crystal; symmetry; case; method; remark; ∫(ρ↑ − ρ↓) dV over the atom's Voronoi cell [electrons]
4H-silicon carbide; -; F substitutional on C neighboring a P substitutional on Si, 4H polytype, charge +1, spin 1/2, on the hexagonal site of Si and the quasi-cubic site of C, about C1 symmetry, nucleus: Si with 4 C at 1.88 to 1.91 Å, 3.09 Å from the atom with the most spin; DD-PBE0 on HSE06 geometries; -; 0.012
diamond cubic silicon; Fd-3m; Ge on a lattice site neighboring Zn on a lattice site, charge -1, spin 1/2, about Cs symmetry, nucleus: Si with 4 Si at 2.35 to 2.36 Å, 5.97 Å from the atom with the most spin; PBEsol on HSE06 geometries; sensitive to the k-mesh; 0.023
beta-silicon nitride; -; P substitutional on Si, charge 0, spin 1/2, about C1 symmetry, nucleus: Si with 4 N at 1.72 to 1.74 Å, 3.13 Å from the atom with the most spin; r2SCAN on HSE06 geometries; this charge is never the stable one; 0.030
tetragonal rutile tin dioxide; -; Fe substitutional on Sn, charge -1, spin 5/2, about D2h symmetry, nucleus: Sn with 6 O at 2.04 to 2.09 Å, 3.16 Å from the atom with the most spin, mean of 2 alike; DD-PBE0 on HSE06 geometries; -; 0.004